When FeCrO4F (C2/c) is calculated with r2SCAN+U, the energy above hull (E_hull) is 0.0 meV/atom and the density is 3.43 g/cm^3.